{"formula": "ordered In0.375Ga0.625As", "sg": "R3m", "case": "ordered, space group R3m, 25% unlike pairs", "xc": "PBEsol", "formation energy [eV/atom]": -0.24}
{"formula": "TiOsFeAl", "sg": "F-43m", "case": "(001) biaxial strain, ε∥ = +3.6%, ε⊥ = 0", "xc": "LDA", "magnetic moment [μB/atom]": 0.20}